Relaxed structures from a DFT study of interstitial H near the interface of amorphous Al2O3 on monolayer MoS2

They can include metastable forms and reference structures, such as a clean host or a free molecule. Learned potentials proposed many of the starting structures, and made any amorphous part.

A periodic cell (Al60H9Mo16O94S32, net moment 1 μB), relaxed in r2SCAN+rVV10:
211
Lattice="12.6898 0 0 0 10.9897 0 0 0 19.6064" pbc="T T T"
H 10.523 4.988 0.343
S 11.392 4.482 1.296
S 3.572 1.672 1.53
S 6.727 1.669 1.503
S 9.908 1.652 1.488
S 5.138 4.412 1.515
S 8.283 4.422 1.483
S 0.42 7.172 1.466
S 3.579 7.151 1.505
S 6.725 7.167 1.507
S 9.881 7.201 1.48
S 2.01 9.907 1.521
S 5.157 9.909 1.513
S 8.313 9.914 1.501
S 11.472 9.919 1.509
S 0.386 1.702 1.605
S 1.966 4.394 1.563
Mo 9.9 3.517 3.002
Mo 8.32 6.25 3.046
Mo 11.489 6.264 2.987
Mo 0.382 8.989 3.038
Mo 1.993 0.745 3.087
Mo 5.158 0.75 3.075
Mo 11.486 0.749 3.074
Mo 8.319 0.756 3.053
Mo 3.578 3.5 3.099
Mo 6.734 3.5 3.065
Mo 1.983 6.25 3.058
Mo 5.155 6.238 3.075
Mo 3.585 8.976 3.069
Mo 6.744 8.996 3.07
Mo 9.902 9.006 3.063
Mo 0.443 3.49 3.188
S 3.581 1.653 4.636
S 6.747 1.67 4.628
S 9.903 1.699 4.59
S 5.171 4.412 4.645
S 8.343 4.414 4.601
S 11.474 4.456 4.555
S 0.375 7.158 4.585
S 3.567 7.152 4.63
S 6.749 7.16 4.625
S 9.927 7.157 4.589
S 1.971 9.87 4.586
S 5.16 9.906 4.633
S 8.328 9.92 4.628
S 11.497 9.902 4.619
S 0.396 1.633 4.678
S 2.018 4.449 4.682
H 1.961 10.634 6.577
H 8.348 6.969 6.755
H 9.057 2.011 7.059
H 3.223 2.332 7.303
O 2.251 2.639 7.349
O 11.401 3.521 7.307
O 2.292 10.909 7.446
O 10.556 9.157 7.643
O 11.661 6.594 7.679
O 8.528 6.896 7.704
O 12.357 0.649 7.825
O 4.725 2.044 7.77
O 0.763 8.905 7.849
O 9.464 1.66 7.857
O 6.653 4.563 8
O 1.083 5.351 8.049
O 3.863 4.794 8.1
Al 12.014 4.904 8.1
Al 1.351 1.316 8.219
Al 11.262 2.042 8.16
Al 10.239 7.562 8.175
Al 12.006 9.88 8.209
Al 0.784 7.154 8.289
O 2.74 7.58 8.308
Al 5.258 3.611 8.395
O 4.556 9.896 8.431
Al 2.206 4.062 8.465
Al 2.535 9.384 8.461
Al 7.133 6.08 8.6
O 5.627 7.141 8.579
Al 5.167 0.617 8.687
Al 3.968 6.421 8.76
O 6.838 1.082 9.116
O 0.507 2.771 9.201
Al 8.555 1.415 9.388
Al 5.54 8.733 9.37
O 2.372 1.111 9.658
O 11.582 4.847 9.838
O 10.885 1.943 9.925
O 10.116 7.238 9.884
O 0.255 7.323 9.996
O 12.029 9.91 9.997
O 9.376 0.052 10.155
O 5.267 3.398 10.192
O 2.636 3.77 10.154
O 6.907 9.355 10.238
O 2.178 9.658 10.231
O 7.613 6.199 10.304
O 4.872 0.552 10.501
O 3.715 6.17 10.521
Al 1.626 2.391 10.646
O 8.032 2.584 10.631
Al 11.794 3.294 10.664
Al 11.543 6.419 10.739
Al 11.231 0.299 10.803
Al 3.14 0.152 10.949
Al 6.215 1.933 10.858
O 4.67 8.573 10.895
Al 0.593 8.863 10.899
Al 4.005 4.46 11.107
Al 8.248 10.115 11.081
Al 8.947 7.159 11.304
O 0.171 0.925 11.385
Al 3.438 7.564 11.638
O 0.504 3.255 11.832
Al 6.851 5.621 11.778
O 9.182 8.847 11.838
Al 5.647 9.958 11.75
O 7.074 0.189 11.994
O 10.573 3.55 12.02
O 2.625 1.68 12.14
Al 8.856 3.138 12.056
O 10.253 6.245 12.091
O 1.777 7.945 12.137
O 12.584 5.717 12.245
O 5.332 4.977 12.287
O 12.068 8.438 12.314
O 3.925 10.358 12.425
O 10.653 10.849 12.495
O 5.886 2.294 12.626
O 2.886 4.399 12.64
O 7.725 4.33 12.679
O 7.753 6.812 12.73
Al 0.767 1.551 12.91
Al 10.563 9.131 13.015
Al 1.017 4.446 13.089
Al 10.963 4.957 13.085
Al 0.474 7.187 13.131
O 8.84 1.822 13.2
O 6.227 9.036 13.191
O 4.027 7.142 13.322
Al 7.102 1.262 13.62
Al 3.224 2.72 13.617
Al 10.337 1.068 13.708
Al 6.104 3.833 13.689
O 1.432 0.046 13.796
Al 3.169 10.836 13.88
Al 3.399 5.61 14.021
O 12.02 1.565 14.085
O 1.494 2.872 14.135
Al 8.129 5.751 14.098
O 1.568 5.896 14.147
Al 4.934 8.405 14.173
O 12.198 4.364 14.306
O 9.66 4.824 14.307
O 4.354 3.901 14.486
O 9.487 8.671 14.463
O 3.761 1.309 14.665
O 12.103 7.167 14.668
O 6.899 2.635 14.824
O 6.578 5.271 14.805
Al 7.513 9.157 14.759
O 6.97 10.921 14.806
O 3.681 9.507 14.941
O 11.735 9.771 14.924
Al 0.281 10.97 15.109
O 9.796 0.45 15.217
Al 12.617 2.85 15.385
O 6.052 8.254 15.506
Al 0.082 5.66 15.662
O 8.491 6.593 15.712
O 3.661 5.884 15.82
Al 10.16 7.144 15.752
Al 9.937 4.363 16.029
Al 12.561 8.398 15.995
Al 10.058 9.816 16.026
O 10.829 2.836 16.231
O 1.171 9.65 16.222
O 0.532 1.316 16.262
Al 4.448 4.35 16.253
Al 4.108 1.455 16.417
O 11.034 5.686 16.408
O 8.273 9.639 16.432
O 0.703 4.135 16.48
Al 2.909 9.544 16.522
Al 7.095 0.038 16.649
Al 7.05 2.772 16.59
Al 7.125 5.532 16.591
O 0.99 7.023 16.62
Al 9.878 1.413 16.684
O 3.382 3.031 16.825
O 8.368 4.153 16.785
O 10.918 8.363 16.775
O 5.764 1.336 16.887
O 8.189 1.459 17.148
O 5.938 4.11 17.052
Al 2.662 6.635 17.122
O 3.04 0.217 17.215
Al 5.603 8.095 17.199
O 3.667 8.157 17.334
O 10.601 0.016 17.483
Al 1.994 3.838 17.626
Al 1.386 0.799 17.689
O 6.36 6.668 17.684
O 5.976 9.806 17.696
H 11.373 10.88 18.067
O 2.641 5.308 18.218
H 5.462 10.246 18.383
O 1.545 2.376 18.563
O 0.364 10.851 18.711
H 0.558 9.96 19.004
H 1.043 2.377 19.401

A periodic cell (Al60H9Mo16O94S32, charge +1), relaxed in r2SCAN+rVV10:
211
Lattice="12.6898 0 0 0 10.9897 0 0 0 19.6064" pbc="T T T"
H 11.478 4.447 0.247
S 9.883 1.637 1.511
S 3.568 1.651 1.515
S 6.719 1.651 1.515
S 1.985 4.398 1.53
S 5.137 4.398 1.515
S 8.282 4.405 1.506
S 3.567 7.137 1.512
S 6.723 7.145 1.524
S 0.399 7.167 1.486
S 9.875 7.181 1.505
S 2.001 9.886 1.52
S 5.147 9.886 1.521
S 8.299 9.895 1.516
S 11.457 9.906 1.521
S 0.372 1.649 1.574
S 11.485 4.414 1.607
Mo 11.486 6.297 3.049
Mo 0.376 8.985 3.049
Mo 1.981 0.735 3.071
Mo 5.143 0.732 3.077
Mo 8.303 0.733 3.074
Mo 11.473 0.739 3.085
Mo 0.418 3.482 3.096
Mo 3.561 3.482 3.082
Mo 6.718 3.484 3.077
Mo 9.854 3.472 3.061
Mo 1.969 6.235 3.066
Mo 5.141 6.219 3.082
Mo 8.314 6.23 3.073
Mo 3.571 8.962 3.078
Mo 6.73 8.978 3.084
Mo 9.886 8.994 3.081
S 3.562 1.642 4.63
S 0.39 1.652 4.648
S 6.722 1.651 4.64
S 9.885 1.659 4.631
S 1.98 4.414 4.648
S 5.14 4.39 4.647
S 8.305 4.396 4.639
S 11.472 4.436 4.577
S 3.554 7.134 4.639
S 6.729 7.141 4.639
S 0.384 7.167 4.622
S 9.904 7.164 4.629
S 1.962 9.873 4.587
S 5.143 9.893 4.643
S 8.308 9.902 4.648
S 11.489 9.897 4.634
H 1.912 10.597 6.588
H 8.309 7.038 6.773
H 9.139 2.279 7.181
H 3.246 2.337 7.293
O 2.268 2.64 7.319
O 11.39 3.544 7.297
O 2.305 10.901 7.42
O 10.56 9.164 7.617
O 4.73 2.043 7.749
O 11.654 6.606 7.665
O 8.517 6.915 7.71
O 12.371 0.652 7.806
O 0.767 8.913 7.831
O 9.5 1.733 7.887
O 6.651 4.565 7.986
O 1.081 5.358 8.032
O 3.856 4.791 8.092
Al 12.011 4.923 8.098
Al 1.374 1.311 8.191
Al 11.336 2.08 8.211
Al 10.235 7.576 8.174
Al 12.007 9.888 8.199
Al 0.791 7.164 8.284
O 2.74 7.582 8.293
Al 5.255 3.611 8.389
O 4.555 9.896 8.426
Al 2.194 4.056 8.454
Al 2.549 9.386 8.459
Al 7.127 6.08 8.603
O 5.621 7.14 8.575
Al 5.168 0.62 8.683
Al 3.962 6.418 8.757
O 6.837 1.093 9.108
O 0.502 2.764 9.143
Al 8.551 1.431 9.382
Al 5.539 8.733 9.369
O 2.381 1.114 9.638
O 11.577 4.867 9.836
O 10.11 7.253 9.881
O 10.928 1.955 9.971
O 0.256 7.334 9.987
O 12.028 9.913 9.984
O 9.382 0.071 10.142
O 2.608 3.764 10.146
O 5.251 3.394 10.182
O 6.907 9.361 10.228
O 2.182 9.661 10.222
O 7.61 6.199 10.305
O 4.871 0.555 10.494
O 3.7 6.169 10.514
Al 1.594 2.374 10.627
O 8.026 2.596 10.63
Al 11.752 3.344 10.708
Al 11.539 6.447 10.742
Al 11.252 0.303 10.806
Al 3.138 0.159 10.945
Al 6.209 1.936 10.855
O 4.673 8.569 10.895
Al 0.598 8.873 10.894
Al 3.986 4.456 11.097
Al 8.248 10.132 11.064
Al 8.935 7.172 11.302
O 0.219 0.893 11.378
Al 3.436 7.563 11.636
Al 5.646 9.96 11.748
O 0.482 3.247 11.821
Al 6.84 5.631 11.779
O 9.173 8.861 11.829
O 7.071 0.196 11.986
O 10.544 3.588 12.038
O 2.623 1.685 12.132
Al 8.836 3.148 12.064
O 10.25 6.277 12.094
O 1.775 7.95 12.133
O 12.577 5.721 12.24
O 5.322 4.976 12.274
O 12.064 8.437 12.3
O 3.923 10.362 12.419
O 10.662 10.852 12.488
O 5.884 2.298 12.622
O 2.872 4.402 12.632
O 7.714 4.343 12.691
O 7.742 6.824 12.731
Al 0.779 1.541 12.908
Al 10.555 9.129 13
Al 1.007 4.445 13.079
Al 10.951 4.992 13.096
Al 0.472 7.191 13.124
O 8.836 1.826 13.201
O 6.221 9.042 13.194
O 4.022 7.139 13.322
Al 7.096 1.266 13.617
Al 3.221 2.722 13.604
Al 10.334 1.068 13.701
Al 6.099 3.839 13.681
O 1.436 0.045 13.809
Al 3.173 10.836 13.878
Al 3.386 5.61 14.018
O 12.019 1.564 14.076
O 1.488 2.874 14.126
Al 8.11 5.77 14.107
O 1.558 5.896 14.145
Al 4.929 8.402 14.171
O 12.188 4.37 14.302
O 9.652 4.861 14.317
O 4.35 3.906 14.47
O 9.487 8.676 14.459
O 3.763 1.314 14.656
O 12.096 7.17 14.663
O 6.891 2.642 14.823
O 6.561 5.279 14.816
Al 7.506 9.161 14.755
O 6.969 10.926 14.804
O 3.669 9.5 14.939
O 11.741 9.771 14.925
Al 0.27 10.983 15.105
O 9.801 0.45 15.213
Al 12.611 2.857 15.374
O 6.047 8.254 15.505
Al 0.083 5.667 15.653
O 8.477 6.61 15.724
O 3.648 5.874 15.828
Al 10.154 7.146 15.753
Al 9.934 4.373 16.028
Al 12.556 8.405 15.989
Al 10.054 9.816 16.018
O 10.825 2.845 16.227
Al 4.472 4.353 16.226
O 0.522 1.326 16.26
O 1.154 9.675 16.271
Al 4.114 1.461 16.405
O 11.036 5.692 16.417
O 8.271 9.644 16.431
O 0.699 4.139 16.474
Al 2.903 9.544 16.521
Al 7.096 0.043 16.645
Al 7.052 2.78 16.588
Al 7.124 5.543 16.603
O 0.989 7.035 16.611
Al 9.874 1.421 16.672
O 3.396 3.044 16.814
O 8.369 4.162 16.789
O 10.915 8.368 16.776
O 5.765 1.34 16.89
O 8.189 1.466 17.146
O 5.941 4.116 17.064
Al 2.655 6.635 17.126
O 3.05 0.222 17.206
Al 5.601 8.101 17.198
O 3.663 8.159 17.34
O 10.598 0.031 17.487
Al 2.005 3.841 17.599
Al 1.387 0.784 17.667
O 6.356 6.678 17.701
O 5.977 9.815 17.698
H 11.364 10.918 18.077
O 2.595 5.319 18.241
H 5.408 10.283 18.319
O 1.56 2.37 18.543
H 0.472 9.911 18.805
O 0.408 10.867 18.772
H 1.077 2.368 19.386

A periodic cell (Al60H9Mo16O94S32, charge -1), relaxed in r2SCAN+rVV10:
211
Lattice="12.6898 0 0 0 10.9897 0 0 0 19.6064" pbc="T T T"
H 10.634 6.789 0.833
S 9.472 7.441 1.013
S 3.539 1.722 1.51
S 6.698 1.728 1.484
S 9.889 1.719 1.496
S 8.309 4.44 1.452
S 5.105 4.465 1.492
S 11.492 4.505 1.542
S 0.345 7.185 1.529
S 3.52 7.205 1.505
S 6.629 7.221 1.457
S 1.96 9.942 1.541
S 11.466 9.943 1.494
S 5.103 9.968 1.489
S 8.246 10.015 1.452
S 0.343 1.725 1.585
S 1.937 4.459 1.562
Mo 8.29 6.319 2.935
Mo 8.284 0.81 3.04
Mo 6.71 3.563 3.033
Mo 9.9 3.554 3.05
Mo 9.836 9.021 2.957
Mo 6.7 9.052 3.023
Mo 1.964 0.801 3.078
Mo 5.127 0.805 3.054
Mo 11.444 0.773 3.068
Mo 0.363 3.548 3.125
Mo 3.547 3.545 3.079
Mo 1.964 6.301 3.093
Mo 5.113 6.292 3.055
Mo 0.356 9.005 3.073
Mo 3.554 9.029 3.069
Mo 11.536 6.279 3.191
S 9.854 7.212 4.529
S 0.353 1.681 4.646
S 3.557 1.707 4.621
S 6.717 1.735 4.604
S 9.866 1.718 4.602
S 5.147 4.464 4.618
S 8.304 4.501 4.563
S 3.564 7.207 4.641
S 6.747 7.207 4.567
S 1.944 9.935 4.591
S 8.303 9.94 4.573
S 11.422 9.913 4.59
S 5.144 9.96 4.611
S 11.46 4.448 4.653
S 1.972 4.466 4.655
S 0.412 7.217 4.684
H 2.024 10.645 6.574
H 8.387 6.955 6.753
H 9.05 1.812 7.007
H 3.219 2.32 7.302
O 2.252 2.628 7.368
O 11.393 3.5 7.356
O 2.304 10.901 7.47
O 11.671 6.577 7.703
O 8.544 6.883 7.708
O 10.563 9.147 7.681
O 12.364 0.634 7.843
O 4.734 2.033 7.789
O 9.458 1.591 7.851
O 0.774 8.892 7.874
O 6.665 4.551 8.021
Al 11.234 2.002 8.147
O 3.877 4.784 8.109
Al 12.022 4.885 8.12
O 1.092 5.336 8.068
Al 1.353 1.306 8.236
Al 10.248 7.546 8.188
Al 12.018 9.866 8.225
Al 0.789 7.137 8.295
O 2.752 7.567 8.324
Al 5.271 3.6 8.402
O 4.574 9.883 8.442
Al 2.222 4.054 8.473
Al 2.538 9.369 8.469
Al 7.152 6.071 8.601
O 5.643 7.13 8.588
Al 5.179 0.603 8.692
Al 3.985 6.411 8.764
O 6.85 1.061 9.129
O 0.525 2.761 9.235
Al 8.569 1.389 9.397
Al 5.557 8.721 9.377
O 2.379 1.098 9.676
O 10.874 1.923 9.914
O 11.599 4.825 9.86
O 10.131 7.218 9.9
O 0.268 7.305 10.01
O 12.044 9.897 10.016
O 9.385 0.028 10.177
O 5.285 3.387 10.203
O 2.662 3.764 10.161
O 2.19 9.644 10.245
O 7.628 6.188 10.311
O 6.922 9.336 10.253
O 4.885 0.54 10.51
O 3.738 6.159 10.529
O 8.047 2.562 10.637
Al 1.655 2.392 10.658
Al 11.823 3.254 10.656
Al 11.23 0.282 10.812
Al 11.559 6.396 10.751
Al 6.228 1.919 10.863
O 4.683 8.563 10.9
Al 0.604 8.844 10.91
Al 3.154 0.138 10.956
Al 4.027 4.449 11.116
Al 8.262 10.09 11.104
Al 8.966 7.141 11.318
O 0.152 0.936 11.394
Al 3.453 7.553 11.643
O 0.529 3.249 11.844
Al 6.87 5.602 11.783
Al 5.66 9.943 11.757
O 9.203 8.827 11.86
O 7.086 0.171 12.007
O 10.597 3.517 12.024
O 2.64 1.67 12.147
Al 8.876 3.117 12.059
O 10.267 6.216 12.103
O 1.793 7.928 12.146
O 5.349 4.963 12.3
O 12.6 5.704 12.26
O 12.086 8.424 12.331
O 3.939 10.344 12.431
O 10.66 10.834 12.509
O 5.898 2.277 12.633
O 2.906 4.384 12.647
O 7.743 4.309 12.679
O 7.771 6.79 12.739
Al 0.773 1.549 12.914
Al 10.587 9.121 13.045
Al 1.036 4.436 13.103
Al 10.981 4.926 13.09
Al 0.492 7.171 13.145
O 8.851 1.804 13.207
O 6.244 9.018 13.195
O 4.045 7.131 13.324
Al 7.114 1.244 13.628
Al 3.238 2.706 13.627
Al 10.349 1.056 13.721
Al 6.115 3.815 13.701
O 1.441 0.036 13.78
Al 3.179 10.82 13.884
Al 3.423 5.595 14.024
O 12.029 1.557 14.091
O 1.509 2.858 14.146
Al 8.15 5.724 14.102
O 1.591 5.882 14.154
Al 4.951 8.391 14.18
O 12.216 4.347 14.317
O 9.675 4.789 14.313
O 4.365 3.886 14.502
O 9.494 8.649 14.478
O 3.773 1.292 14.667
O 12.123 7.15 14.68
O 6.91 2.614 14.829
O 6.597 5.251 14.804
Al 7.53 9.139 14.77
O 6.983 10.902 14.814
O 3.71 9.5 14.945
O 11.733 9.755 14.919
Al 0.302 10.934 15.103
O 9.803 0.438 15.227
Al 12.627 2.826 15.396
O 6.069 8.241 15.513
Al 0.09 5.639 15.679
O 8.505 6.566 15.716
O 3.685 5.884 15.813
Al 10.168 7.129 15.765
Al 9.946 4.342 16.042
Al 12.577 8.373 16.009
Al 10.07 9.803 16.04
O 1.204 9.602 16.141
O 10.84 2.816 16.241
O 0.546 1.284 16.26
Al 4.436 4.34 16.282
Al 4.119 1.432 16.42
O 11.042 5.669 16.41
O 8.285 9.621 16.441
O 0.712 4.112 16.493
Al 2.921 9.527 16.522
Al 7.057 2.749 16.598
Al 7.131 5.505 16.592
O 0.999 6.991 16.639
Al 7.104 0.016 16.662
Al 9.889 1.393 16.702
O 3.381 3.001 16.826
O 8.372 4.128 16.783
O 10.931 8.346 16.781
O 5.774 1.315 16.889
O 5.94 4.086 17.049
Al 2.68 6.622 17.121
O 3.041 0.2 17.21
O 8.197 1.438 17.156
Al 5.613 8.075 17.206
O 3.68 8.142 17.331
O 10.61 10.979 17.486
Al 2.003 3.816 17.639
Al 1.398 0.797 17.698
O 6.36 6.64 17.675
O 5.984 9.784 17.704
H 11.383 10.824 18.066
O 2.709 5.273 18.185
H 5.529 10.191 18.453
O 1.553 2.362 18.579
O 0.361 10.75 18.583
H 0.611 10.207 19.333
H 1.03 2.363 19.409

A periodic cell (Al60H9Mo16O94S32, net moment 1 μB), relaxed in r2SCAN+rVV10:
211
Lattice="12.6898 0 0 0 10.9897 0 0 0 19.6064" pbc="T T T"
H 10.717 6.691 0.924
S 9.552 7.349 1.149
S 3.518 1.677 1.512
S 6.671 1.679 1.493
S 9.857 1.677 1.492
S 5.08 4.417 1.5
S 8.261 4.396 1.46
S 11.465 4.418 1.51
S 0.356 7.162 1.502
S 3.51 7.16 1.507
S 6.623 7.17 1.476
S 1.954 9.907 1.524
S 5.09 9.917 1.501
S 11.441 9.931 1.483
S 8.236 9.963 1.468
S 0.329 1.691 1.576
S 1.919 4.416 1.55
Mo 8.261 0.766 3.046
Mo 6.681 3.51 3.046
Mo 9.855 3.517 3.038
Mo 8.256 6.247 2.974
Mo 0.325 8.996 3.042
Mo 6.688 9.002 3.041
Mo 9.844 9.019 2.99
Mo 11.431 0.75 3.064
Mo 1.938 0.759 3.071
Mo 5.102 0.758 3.063
Mo 0.338 3.512 3.113
Mo 3.517 3.501 3.082
Mo 5.093 6.244 3.064
Mo 11.498 6.229 3.112
Mo 1.939 6.258 3.078
Mo 3.53 8.983 3.072
S 9.852 7.171 4.521
S 0.335 1.656 4.643
S 3.526 1.661 4.625
S 6.689 1.683 4.615
S 9.845 1.687 4.599
S 5.112 4.415 4.629
S 8.275 4.446 4.58
S 11.428 4.425 4.632
S 0.361 7.182 4.642
S 3.529 7.161 4.64
S 6.714 7.16 4.588
S 1.913 9.892 4.583
S 5.117 9.912 4.62
S 8.284 9.909 4.593
S 11.42 9.896 4.593
S 1.938 4.432 4.651
H 1.976 10.624 6.583
H 8.38 6.963 6.759
H 9.094 1.984 7.067
H 3.241 2.329 7.307
O 11.409 3.518 7.335
O 2.269 2.635 7.354
O 2.315 10.902 7.449
O 11.677 6.59 7.689
O 8.549 6.89 7.71
O 10.576 9.153 7.652
O 12.381 0.642 7.831
O 4.743 2.039 7.775
O 9.494 1.645 7.873
O 0.784 8.902 7.858
O 6.669 4.559 8.006
O 3.88 4.788 8.108
Al 12.03 4.902 8.116
O 1.1 5.347 8.059
Al 1.374 1.309 8.224
Al 11.291 2.036 8.183
Al 10.257 7.559 8.187
Al 12.026 9.876 8.219
Al 0.804 7.15 8.296
O 2.76 7.575 8.315
Al 5.276 3.606 8.401
O 4.577 9.891 8.44
Al 2.223 4.057 8.473
Al 2.557 9.378 8.469
Al 7.154 6.075 8.605
O 5.647 7.136 8.587
Al 5.186 0.612 8.694
Al 3.988 6.415 8.767
O 6.857 1.076 9.122
O 0.524 2.763 9.207
Al 8.574 1.406 9.397
Al 5.561 8.728 9.379
O 2.394 1.106 9.664
O 10.908 1.937 9.945
O 11.602 4.847 9.854
O 10.135 7.237 9.896
O 0.276 7.32 10.005
O 12.049 9.905 10.006
O 9.396 0.047 10.169
O 5.284 3.392 10.198
O 2.651 3.763 10.162
O 6.927 9.349 10.248
O 2.2 9.653 10.239
O 7.633 6.193 10.311
O 4.892 0.548 10.508
O 3.734 6.164 10.528
O 8.051 2.577 10.639
Al 1.641 2.382 10.652
Al 11.809 3.295 10.679
Al 11.254 0.292 10.816
Al 11.564 6.421 10.753
Al 6.233 1.928 10.866
O 4.691 8.567 10.904
Al 0.614 8.86 10.907
Al 3.161 0.147 10.957
Al 4.022 4.453 11.114
Al 8.268 10.109 11.092
Al 8.965 7.155 11.315
O 0.198 0.914 11.395
Al 3.458 7.558 11.645
O 0.521 3.248 11.841
Al 6.87 5.615 11.784
Al 5.667 9.951 11.76
O 9.201 8.842 11.851
O 7.092 0.183 12.003
O 10.589 3.549 12.032
O 2.646 1.675 12.148
Al 8.874 3.131 12.065
O 10.273 6.245 12.104
O 1.799 7.941 12.145
O 5.35 4.97 12.294
O 12.604 5.714 12.254
O 12.089 8.432 12.321
O 3.946 10.353 12.433
O 10.675 10.843 12.507
O 5.903 2.288 12.633
O 2.905 4.393 12.647
O 7.743 4.324 12.687
O 7.771 6.806 12.738
Al 0.789 1.545 12.919
Al 10.584 9.124 13.026
Al 1.036 4.442 13.097
Al 10.98 4.956 13.096
Al 0.497 7.183 13.139
O 8.858 1.815 13.209
O 6.247 9.03 13.201
O 4.048 7.136 13.329
Al 7.12 1.256 13.628
Al 3.243 2.715 13.624
Al 10.356 1.063 13.718
Al 6.121 3.828 13.697
O 1.452 0.041 13.806
Al 3.19 10.831 13.887
Al 3.419 5.604 14.028
O 12.039 1.561 14.092
O 1.513 2.867 14.143
Al 8.146 5.746 14.108
O 1.59 5.891 14.155
Al 4.953 8.398 14.182
O 12.217 4.361 14.313
O 9.677 4.821 14.318
O 4.371 3.896 14.495
O 9.509 8.662 14.476
O 3.781 1.304 14.672
O 12.129 7.167 14.675
O 6.915 2.629 14.831
O 6.594 5.266 14.813
Al 7.532 9.151 14.77
O 6.99 10.915 14.815
O 3.701 9.501 14.949
O 11.754 9.768 14.935
Al 0.3 10.966 15.117
O 9.815 0.447 15.227
Al 12.634 2.847 15.392
O 6.071 8.25 15.516
Al 0.101 5.658 15.67
O 8.505 6.59 15.721
O 3.682 5.882 15.827
Al 10.173 7.145 15.761
Al 9.955 4.362 16.041
Al 12.581 8.393 16.004
Al 10.079 9.815 16.038
O 10.847 2.834 16.237
O 1.19 9.647 16.231
O 0.551 1.313 16.268
Al 4.464 4.346 16.262
Al 4.128 1.45 16.423
O 11.052 5.688 16.411
O 8.293 9.634 16.442
O 0.721 4.132 16.486
Al 2.928 9.539 16.53
Al 7.069 2.768 16.598
Al 7.141 5.527 16.599
O 1.01 7.019 16.63
Al 7.115 0.033 16.658
Al 9.896 1.413 16.694
O 3.398 3.025 16.833
O 8.384 4.148 16.789
O 10.938 8.36 16.787
O 5.783 1.33 16.896
O 5.954 4.104 17.061
Al 2.683 6.631 17.129
O 3.059 0.213 17.223
O 8.207 1.455 17.157
Al 5.622 8.09 17.209
O 3.687 8.154 17.343
O 10.616 0.014 17.495
Al 2.011 3.835 17.631
Al 1.406 0.797 17.692
O 6.377 6.662 17.694
O 5.997 9.802 17.707
H 11.395 10.882 18.071
O 2.667 5.302 18.222
H 5.476 10.243 18.388
O 1.561 2.373 18.57
O 0.378 10.848 18.71
H 0.569 9.953 18.991
H 1.022 2.382 19.384
